Simulation summary

Task: estimate the PBEsol result for ScVO4 in P2/c.
Answer: harmonic mean of the directional hole effective masses 1.346 m0, arithmetic mean of the Voigt and Reuss shear moduli 56.40 GPa, modulus of elasticity (Hill average) 151.5 GPa, Poisson's ratio νH in the Hill approximation 0.343 and polycrystalline P-wave velocity 7.320 km s⁻¹

Task: estimate the LDA result for lead zirconium hafnium oxide (Pb₃Zr₂HfO₉) in P3m1, trigonal.
Answer: harmonic mean of the directional hole effective masses 0.918 m0